DFT results

compound; symmetry; functional; shear modulus [GPa]; Young's modulus [GPa]
TiGe2O6; No. 15; DFT (PBEsol); 48; 122
Cu3SrO4; No. 65; r2SCAN+U; 46; 120
Pd2Zr3LiN; No. 51; r2SCAN meta-GGA; 38; 101
LuZn8Co15S32; R-3m; r2SCAN meta-GGA; 57; 147
ZnBa2TeO6; No. 225; r2SCAN+rVV10; 65; 169
LiAlSi7C8; Cm; r2SCAN+rVV10; 183; 425
Co4P3S; Pm; r2SCAN+rVV10; 96; 244
2H-molybdenum(IV) telluride; No. 194; r2SCAN+rVV10; 19; 49